Computed values

Within rev-vdW-DF2, the reaction Al(C2H5)3(g) + 1/2 [NiCl2]2(g) → Ni(s) + Al(C2H5)Cl2(g) + C2H4(g) + C2H6(g) (remark: this method missed its lab check, putting depositions too far uphill) is found to have an electronic reaction energy of -2.98 eV, a reaction free energy with each gas at 1 bar (200 °C) of -3.81 eV, a reaction free energy with each gas at 1 bar (300 °C) of -3.97 eV and a reaction free energy with each gas at 1 bar (400 °C) of -4.12 eV.
the deposition of solid W by WF<sub>6</sub>(g) + 2 NH<sub>3</sub>(g) → W(s) + N<sub>2</sub>(g) + 6 HF(g) was studied in RPBE//rev-vdW-DF2 (remark: this method missed its lab check, putting depositions too far uphill), where its electronic reaction energy equals 4.09 eV, its reaction free energy with each gas at 1 bar (200 °C) equals 1.18 eV, its reaction free energy with each gas at 1 bar (300 °C) equals 0.63 eV and its reaction free energy with each gas at 1 bar (400 °C) equals 0.07 eV.
the reaction Rh(EtCp)(chd)(g) + 17/2 H2(g) → Rh(s) + C6H6(g) + 7 CH4(g) (chd: 1,3-cyclohexadiene) was studied in rev-vdW-DF2 (remark: this method missed its lab check, putting depositions too far uphill), where its electronic reaction energy equals -7.35 eV, its reaction free energy with each gas at 1 bar (200 °C) equals -5.87 eV, its reaction free energy with each gas at 1 bar (300 °C) equals -5.81 eV and its reaction free energy with each gas at 1 bar (400 °C) equals -5.71 eV.
Within optB88-vdW//rev-vdW-DF2, the reaction CoH(PF3)4(g) + (CH3)3CNH2(g) → Co(s) + 4 PF3(g) + 1/4 C2H4(g) + HCN(g) + 5/2 CH4(g) (remark: this method missed its lab check, putting depositions too far uphill) is found to have an electronic reaction energy of 3.11 eV, a reaction free energy with each gas at 1 bar (200 °C) of -1.64 eV, a reaction free energy with each gas at 1 bar (300 °C) of -2.53 eV and a reaction free energy with each gas at 1 bar (400 °C) of -3.40 eV.